compound	case	method	remark	piezoelectric tensor component e33 [C/m²]	piezoelectric tensor component e31 [C/m²]	piezoelectric tensor component e32 [C/m²]	piezoelectric tensor component e15 [C/m²]	piezoelectric tensor component e24 [C/m²]
Hf0.5Zr0.5O2 (Pca2₁) doped with Ce at 6.25% of the cation sublattice	(001) layer strained biaxially by +1%, random alloy modelled by a single Hf15Zr15Ce2O64 SQS, no domain walls, long axis as 1 and polarization direction as 3, fluorite taken as the nonpolar reference	r²SCAN	not checked against measurements	-1.78	-2.53	-1.83	-0.42	0.58